Calculated properties

## ThTc2B2 (space group No. 70)
DFT (PBEsol) results
net spin moment: 0.0 Bohr magnetons per atom

## Pr2SiO4(CN2) (space group No. 2)
DFT (r2SCAN) results
remark: 4f moments left out
net spin moment: 0.0 Bohr magnetons per atom

## NaErMgCl6 (space group No. 43)
r2SCAN+rVV10 results
remark: 4f moments left out
net spin moment: 0.0 Bohr magnetons per atom

## WSiO5 (space group P321)
r2SCAN+rVV10 results
net spin moment: 0.0 Bohr magnetons per atom

## CsBaPt4 (space group F-43m)
DFT (PBE) results
net spin moment: 0.0 Bohr magnetons per atom

## orthorhombic LaInO3 (space group No. 62)
DFT (r2SCAN) results
net spin moment: 0.0 Bohr magnetons per atom

## Ti2Cd4N (space group No. 164)
DFT (r2SCAN) results
net spin moment: 0.0 Bohr magnetons per atom

## Sc3Mn3SiAs2 (space group No. 189)
DFT (r2SCAN) results
net spin moment: 0.9 Bohr magnetons per atom